Simulation summary

We ran r2SCAN meta-GGA on Ca₃HfPd₄ (#123) and found that its Hf 5d PDOS per atom integrated over occupied states is 2.9, its Hf 5d-band center vs. E_F (occupied states) is -2.73 eV, its Pd 4d PDOS per atom integrated over occupied states is 9.5 and its Pd 4d-band center vs. E_F (occupied states) is -3.06 eV.
When ZrTi4In (Cmmm) is calculated with r2SCAN meta-GGA, the normalized volume derivative of the magnetic moment, (V/M)(dM/dV) is 5.70 and the bulk modulus B is 99.5 GPa.
We ran r2SCAN meta-GGA on LaAlMoO6 (P312) and found that its average Bader volume per La atom is 19.0 Å^3, its average Bader volume per Al atom is 3.1 Å^3, its average Bader volume per Mo atom is 8.3 Å^3 and its average Bader volume per O atom is 14.0 Å^3.
When In₄Rh₂SrY (#38) is calculated with r2SCAN meta-GGA, the volume per atom is 22.6 A^3/atom.
We ran r2SCAN+U on FeMg₂O₄ (#65) and found that its m_h* along c is 1.1 m₀, its m_h* along a is 7.1 m₀ and its m_h* along b is 33 m₀.
We ran r2SCAN meta-GGA on Fe₉HfMo₂ (#166) and found that its normalized volume derivative of the magnetic moment, (V/M)(dM/dV) is 0.95 and its bulk modulus B is 180 GPa.
We ran r2SCAN+rVV10 on BiInLaSn (#47) and found that its La 5d PDOS per atom integrated over occupied states is 2.3, its La 5d-band center vs. E_F (occupied states) is -2.73 eV, its La 4f PDOS per atom integrated over occupied states is 0.2, its La 4f-band center vs. E_F (occupied states) is -1.18 eV, its In 5s PDOS per atom integrated over occupied states is 1.3 and its In 5s-band center vs. E_F (occupied states) is -5.05 eV.
We ran HSE06 hybrid DFT on Al₂GeTe₄ (#82) and found that its theoretical smallest direct band-gap energy E_g,dir is 1.88 eV, its theoretical band gap with SOC is 0.90 eV and its theoretical smallest direct gap including spin–orbit coupling (SOC) is 1.82 eV.
When Al₂RuSc (#11) is calculated with r2SCAN meta-GGA (remark: metallic, and in good metals electrons carry most of the heat), the B/G is 2.36, the longitudinal wave speed c_L is 6.13 km s⁻¹, the transverse wave speed c_T is 3.19 km s⁻¹, the Debye sound velocity v_D is 3.57 km s⁻¹, the T_Debye is 416 K and the minimum lattice thermal conductivity κ_min is 1.1 W/m-K.
We ran r2SCAN meta-GGA on CeNi₉Si₄ (#140) and found that its bulk resistivity times mean free path along the axis where the product is largest is 23.5 ×10⁻¹⁶ Ω m².
When Ga₂Sn₄Sr (#65) is calculated with r2SCAN meta-GGA, the free-carrier plasma frequency is 5.16 eV, the rms Fermi velocity ⟨v_F²⟩^(1/2) is 8.41 ×10⁵ m/s, the λ × ρ_0 is 16.7 ×10⁻¹⁶ Ω m², the min. plasma freq. is 2.40 eV, the largest principal value of ω_p is 6.23 eV and the ρ × λ (best axis) is 12.0 ×10⁻¹⁶ Ω m².
We ran r2SCAN+rVV10 shifted to the HSE06 gap on C₆H₄Cl₂N₂NiO (#13) and found that its 589 nm index of refraction with vibration direction approximately normal to (100) is 1.75, its refractive index at 589 nm at 8° to the c axis is 2.10 and its index of refraction along b at a wavelength of 589 nm is 2.21.
When BiO₈Pb₂Sb (#65) is calculated with r2SCAN meta-GGA, the density-of-states mass of conduction electrons is 1.2 m₀, the conduction-band effective DOS at 300 K is 3.3e+19 per cm³, the ΔE to next CB is 1.17 eV, the m_h* is 0.57 m₀, the m_h* (DOS) is 2.1 m₀ and the N_v at 300 K is 7.6e+19 per cm³.
We ran r2SCAN meta-GGA on GaSr₂Zn (#11) and found that its reflectance (λ = 450 nm) is 48 %, its reflectance (λ = 550 nm) is 48 %, its reflectance (λ = 633 nm) is 51 % and its reflectance (λ = 650 nm) is 52 %.
When Ba₂O₉P₂Te (#2) is calculated with r2SCAN shifted to the HSE06 gap, the long-wavelength index of refraction is 1.76, the electronic dielectric constant is 3.11, the refractive index at 589 nm is 1.79, the static electronic birefringence is 0.078, the birefringence value (Δn) at λ = 589 nm is 0.088 and the Abbe number is 46.
When AgGa₈Zn₆ (#148) is calculated with r2SCAN meta-GGA, the Ag 4d PDOS per atom integrated over occupied states is 9.6, the Ag 4d-band center vs. E_F (occupied states) is -5.99 eV, the Zn 3d PDOS per atom integrated over occupied states is 10, the Zn 3d-band center vs. E_F (occupied states) is -7.82 eV, the Ga 4s PDOS per atom integrated over occupied states is 1.3 and the Ga 4s-band center vs. E_F (occupied states) is -6.05 eV.
We ran r2SCAN meta-GGA on SrZn2Ga3 (P6/mmm) and found that its reflectance trough wavelength is 560 nm and its reflectance at the dip minimum is 60 %.
When Na3Sc3MoO8 (C2/m) is calculated with HSE06 hybrid DFT, the theoretical smallest direct band-gap energy E_g,dir is 1.77 eV.
We ran r2SCAN meta-GGA on Y2Mg2Ni15 (R-3m) and found that its magnetic moment at the Y site is -0.08 Bohr magnetons.
When Bi₂InRb₃S₆ (#12) is calculated with r2SCAN meta-GGA, the r²SCAN bandgap excluding SOC is 2.06 eV.
When CoH₆NaTh (#216) is calculated with r2SCAN meta-GGA, the energy offset ΔE to the next same-spin valence band is 0.14 eV.
When Ge₄Ho₃Pd₄ (#71) is calculated with r2SCAN meta-GGA, the reflectance trough wavelength is 490 nm and the reflectance at the dip minimum is 43 %.
When Cl₅PtRa (#15) is calculated with r2SCAN+rVV10, the m_h* along c is 0.035 m₀ and the m_h* along b is 9.1 m₀.
We ran HSE06 hybrid DFT on CeRhSe3 (Pnma) and found that its theoretical E_gap is 0.74 eV.
We ran r2SCAN meta-GGA on Zr3GeC2 (P63/mmc) and found that its average Bader volume per Zr atom is 12.8 Å^3, its average Bader volume per Ge atom is 24.7 Å^3 and its average Bader volume per C atom is 14.8 Å^3.
We ran r2SCAN meta-GGA on Ba₃Ga₂Sn₂ (#71) and found that its free-carrier plasma frequency is 2.06 eV, its rms Fermi velocity ⟨v_F²⟩^(1/2) is 4.30 ×10⁵ m/s, its λ × ρ_0 is 51.1 ×10⁻¹⁶ Ω m², its min. plasma freq. is 0.83 eV, its largest principal value of ω_p is 2.72 eV and its ρ × λ (best axis) is 30.2 ×10⁻¹⁶ Ω m².
We ran r2SCAN+U on RbBaUO4 (I4mm) and found that its energy above the convex hull is 0.0 meV atom⁻¹ and its ρ_calc is 6.64 g/cc.
We ran r2SCAN meta-GGA on Ga₈Mg₃ (#12) and found that its free-carrier plasma frequency is 7.30 eV, its rms Fermi velocity ⟨v_F²⟩^(1/2) is 10.7 ×10⁵ m/s, its λ × ρ_0 is 10.4 ×10⁻¹⁶ Ω m², its min. plasma freq. is 6.78 eV, its largest principal value of ω_p is 7.74 eV and its ρ × λ (best axis) is 9.29 ×10⁻¹⁶ Ω m².
When F₈Ge₂V (#2) is calculated with r2SCAN+U+rVV10, the density-of-states mass of conduction electrons is 21 m₀, the conduction-band effective DOS at 300 K is 2.4e+21 per cm³, the energy separation to the next conduction band of the same spin is 0.02 eV, the m_h* is 1.6 m₀, the m_h* (DOS) is 2.1 m₀ and the N_v at 300 K is 7.4e+19 per cm³.
We ran r2SCAN meta-GGA on Ca2(O2)F5 (Cmmm) and found that its magnitude of the O quadrupole coupling constant is 8.99 MHz and its highest pure quadrupole resonance frequency of oxygen is 2.70 MHz.
When Pt₉ScZr₂ (#123) is calculated with r2SCAN meta-GGA, the reflectance (λ = 450 nm) is 61 %, the reflectance (λ = 550 nm) is 56 %, the reflectance (λ = 633 nm) is 58 % and the reflectance (λ = 650 nm) is 59 %.
We ran r2SCAN meta-GGA on Ni5RuZn4 (P4/mmm) and found that its interband ε_2 at 3 eV is 9.6 and its interband ε_2 at 5 eV is 7.4.